First-principles data

With HSE06 on r2SCAN geometries, we obtain for a Ga atom (bonded to 4 O; 3.90 Å from the defect) at an O vacancy holding two H (charge 0; as two H on metals; the missing O was bonded to 1 In, 1 Ga and 1 Zn; nearest metals Ga at 1.8 Å, Zn at 1.9 Å, In at 2.2 Å, Ga at 3.2 Å and Ga at 3.5 Å) in In-Ga-Zn oxide (amorphous, 3:2:1 metal atomic ratio) (remark: such values missed their lab check; a learned potential made the glass) a quadrupole coupling C_Q of ⁷¹Ga of 22.6 MHz.